Calculated properties

| Compound | Case | Functional | Remark | Result |
|---|---|---|---|---|
| bare Mo(110) surface | MoCl5 adsorbed on a full inhibitor layer of pinacolborane (bound by HBpin → BC6H12O2* + ½ H2; 2.6 per nm²), less one molecule per cell,, supercell area 1.54 nm², p_gas = 10 Pa | transition-state theory on optB88-vdW//r2SCAN+rVV10 | not checked against measurements; with estimated vibrations | base-10 logarithm of the equilibrium fractional coverage of the intact adsorbate at 400 °C, without reactions 0.0 |
| orthorhombic Hf0.5Zr0.5O2 sandwiched between W(001) electrodes with 6.0 additional O atoms/nm² | O atom (bonded to 1 Al at 1.82 Å, 1 W at 2.13 Å and 1 Zr at 2.18 Å; bonded to the added Al; 2.0 Å into the orthorhombic Hf0.5Zr0.5O2 from the electrode's outer plane that the polarization points towards) at Al on Zr's site (3.1 Å into the orthorhombic Hf0.5Zr0.5O2 from the electrode's outer plane that the polarization points towards) in a stack | r2SCAN ΔSCF | atoms' shifts narrowly missed their lab check; one small model of the interface; the stack has a lower, rebuilt form; the shift's zero is unsure by a few tenths of an eV | core-level O 1s binding-energy shift (relative to the mean line 3 to 5.5 Å from the metal in the orthorhombic Hf0.5Zr0.5O2 without the defect) -0.64 eV |
| two-atom system of uncharged Sc and Zr in free space | putative electronic ground state | scalar-relativistic r2SCAN | - | highest occupied molecular orbital (HOMO) energy at r = 0.25 Å -3.95 eV; highest occupied molecular orbital (HOMO) energy at r = 0.3 Å -5.21 eV; highest occupied molecular orbital (HOMO) energy at r = 0.35 Å -4.54 eV; highest occupied molecular orbital (HOMO) energy at r = 0.4 Å -4.47 eV; highest occupied molecular orbital (HOMO) energy at r = 0.45 Å -4.21 eV; highest occupied molecular orbital (HOMO) energy at r = 0.5 Å -3.94 eV |
| third intermediate in the aqueous cleavage of the Ge-O bond of Ge(OH)3-OGe(OH)3 (a cluster model of GeO2) by H2SO4 | 3 further explicit waters, etchant at 1 mol/L, its parts already together, associative path; at this point: adduct | B3LYP-D4/C-PCM | - | r(Ge–O_leaving) 2.030 Å |
| the gas-phase ion-pair formation e⁻ + SiO2 → SiO⁺ + O⁻ + e⁻ | - | ωB97M-V//ωB97X-D3(BJ) | not checked against measurements | thermodynamic threshold (T = 0 K) 14.27 eV |
| amorphous Si2N2O surface terminated with 1.7 NH2, 3.4 OH and 3.4 NH groups per nm² | band of the N-H stretch of NH bonded to two Si (2 modes per cell), cell area 1.2 nm² | r2SCAN+rVV10 | not checked against measurements; one small patch, and a learned potential made the glass | I_IR per cell (E ⊥ surface) 27 km/mol |
| Ir(CH2CHCH2)(CH2CHCH) on the (211) surface of iridium | - | r2SCAN+rVV10//rev-vdW-DF2 | the same calculation in rev-vdW-DF2 missed its lab check | formation energy, ΔE_form, using solid Ir, CH4 gas and H2 gas as references 3.58 eV |
| non-crystalline In2O3 | O atom (bonded to 4 In at 2.14 to 2.34 Å), pristine structure from quench run 4 | r2SCAN with semicore states | such values missed their lab check; a learned potential made the glass | ¹⁷O QCC (C_Q) 2.20 MHz |
| product complex of the gas-phase oxygen transfer Ir(acac)(CO)2 + N2O → IrO(acac)(CO)2 + N2 | singlet; acac: acetylacetonate | PW6B95-D3(BJ)//ωB97X-D3(BJ) | not checked against measurements; spin-contaminated | enthalpy change from the free reactants at 298 K 96.1 kJ mol⁻¹ |
| two-atom system of uncharged Ar and Au in free space | lowest-lying state found, central collision (b = 0), energy in the centre-of-mass frame | scalar-relativistic PBE0 | not checked against measurements | classical turning point at 1 eV 2.220 Å; classical turning point at 3 eV 1.931 Å; classical turning point at 10 eV 1.641 Å; classical turning point at 30 eV 1.381 Å; classical turning point at 100 eV 1.094 Å; classical turning point at 300 eV 0.854 Å |
| electron-impact fragmentation of RhF2Cl gas into the cation RhFCl⁺ and the atomic anion F⁻ | - | r2SCAN-D4//ωB97X-D3(BJ) | not checked against measurements; a ground state's spin is unsure | thermodynamic threshold (T = 0 K) 10.35 eV |
| reaction [Ga(C2HO4)(H2O)5]²⁺ ⇌ [Ga(C2O4)(H2O)4]⁺ + H2O + H⁺ in aqueous solution | ligand, in any protonation state: oxalate | DLPNO-CCSD(T)/CBS//B3LYP-D4 plus ωB97M-V/SMD solvation with no outer waters and a literature proton hydration energy | the same calculation in ωB97M-V/SMD missed its lab check; the method's mean absolute error on like measurements is 4.4 log units | acidity constant pK_a at 25 °C -9.3 |
| second transition state for Si-N bond cleavage in the silicon nitride cluster model SiF3-NHSiH3 by NH3 in water | 3 further explicit waters, etchant at 1 mol/L, associative path; at this point: H transfer | B3LYP-D4/C-PCM | - | r(Si–N_leaving) 1.804 Å; magnitude of the imaginary frequency ν‡ 778 1/cm |
| calcium- and germanium-codoped wurtzite GaN, with 8.33% and 8.33% of cation sites occupied, respectively | fully relaxed, single Ga40Ca4Ge4N48 SQS | HSE06 | not checked against measurements | √(C_33^D/ρ) 7.73 km/s |
| Si2H6 adsorbed on the Br-precovered Si-terminated C54-TiSi2(111) surface (8.8 Br/nm²) | surface cell area 1.36 nm² | r2SCAN+rVV10//rev-vdW-DF2 | the same calculation in rev-vdW-DF2 missed its lab check on clean surfaces; the surface itself rearranges; an adsorbed state may be short-lived; the layer has a lower arrangement that the search missed; may include a further rebuilding of the surface; the layer is metastable; it binds differently on the clean surface | adsorption energy difference from the bare surface (positive if weaker) 0.31 eV |
| clean Si(100)-p(2×2) with buckled dimers | Ti atom (in Br3Ti; bonded to 3 Br, and to 4 Si of the surface) of reacted TiBr4 (split into Br3Ti (on Si) and Br (on Si)), 0.85 nm⁻² coverage | r2SCAN+rVV10 | other products may be lower | shortest Ti–Br bond length 2.35 Å; longest Ti-Br bond distance 2.63 Å; distance from Ti to the nearest surface Si atom 2.54 Å; longest Ti–Si(surf) bond length 3.10 Å; height relative to the topmost heavy atom of the surface before adsorption 1.4 Å |
| first transition state in the aqueous cleavage of the Si-C bond of Si(OH)F2-CH3 (a cluster model of a low-k organosilicate) by water | 3 further explicit waters, in pure water, associative path; at this point: Si-O forms | ωB97M-V/SMD//B3LYP-D4 | - | Wiberg bond index of the Si–C bond to the leaving group 0.84; IAO charge on the central Si atom 1.94 e; IAO charge q(C) of the leaving atom -0.94 e; Wiberg bond order (WBO) of the forming silicon–oxygen bond 0.10 |
| Br adsorbed on the Si-terminated (112) surface of tetragonal MoSi2 with 12.1 preadsorbed O atoms per nm² | surface cell area 1.24 nm² | rev-vdW-DF2 | the surface itself rearranges; the layer has a lower arrangement that the search missed; may include a further rebuilding of the surface | adsorbate net charge from Bader charge analysis -0.63 e; ΔWF on adsorption 0.18 eV; maximum harmonic vibrational wavenumber of the adsorbate 200 1/cm |
| Si-terminated bare CoSi2(111) surface (outermost trilayer Si-Co-Si) | surface Si atom (bonded to 3 Co and 3 Si, and to O of the adsorbate; 0.2 Å below the adsorbate-free surface's top heavy atom) beside intact adsorbed CF3COOH, 0.91 nm⁻² coverage | r2SCAN on r2SCAN+rVV10 geometries | at best metastable, as a reacted form is lower | Si Bader charge (ground state) 0.77 e; Bader charge of Si with the core hole (hole charge included) -0.04 e |
| amorphous oxide of Ga and Zn in the atomic ratio 5:1 | Zn atom (bonded to 4 O; to 5 O without the defect; 2.77 Å from the defect) at interstitial H (charge -1; as a hydroxyl; nearest metals Ga at 2.3 Å, Zn at 2.8 Å, Ga at 3.0 Å, Ga at 3.1 Å and Ga at 3.1 Å) | LAK on r2SCAN geometries | such values missed their lab check; a learned potential made the glass; metals trap two of the electrons, and in HSE06 such forms are almost never as stable as charge +1 | ⁶⁷Zn quadrupole coupling constant (C_Q) 19.2 MHz |
| amorphous InGaZnO4 of low density (5.53 g/cm³) | O atom (bonded to 1 In and 3 Zn; 3.81 Å from the defect) at an O vacancy (charge +2; the missing O was bonded to 1 In, 1 Ga and 2 Zn; nearest metals Ga at 2.4 Å, In at 2.5 Å, Zn at 2.5 Å, Zn at 2.8 Å and Ga at 3.2 Å) | r²SCAN | not checked against measurements; a learned potential made the glass; without the cell's charged background, about 0.2 eV higher per unit of positive charge; with the core hole its sign may differ | initial-state chemical shift of the O 1s binding energy from its mean in the defect-free film -0.13 eV; initial-state O 1s core-level shift (CLS) from the same atom's binding energy in the pristine structure 0.21 eV |
| protolysis reaction NbCl5(g) + (CH3)3CNH2(g) → Nb((CH3)3CNH)Cl4(g) + HCl(g) | - | ωB97M-V//ωB97X-D3(BJ) | - | Eckart tunneling correction factor for the highest transition state at 100 °C 1.2; Eckart tunneling correction factor for the highest transition state at 200 °C 1.1; Eckart tunneling correction factor for the highest transition state at 300 °C 1.1; Eckart tunneling correction factor for the highest transition state at 400 °C 1 |
| L21 Ni2HfGa | r2SCAN-relaxed structure | PBEsol + Boltzmann transport with a constant relaxation time | the same calculation in r2SCAN missed its lab check on Hall coefficients for a constant mean free path; the mean Hall coefficient's sign depends on the scattering that is assumed | ordinary low-field Hall coefficient R_H at 295 K (negative for electrons) 0.424 ×10⁻¹⁰ m³/C |
| gas-phase dissociative attachment (e + B(CF3)2 → CF3 + B(CF3)⁻) | - | ωB97M-V//ωB97X-D3(BJ) | not checked against measurements | thermodynamic threshold (T = 0 K) 2.23 eV |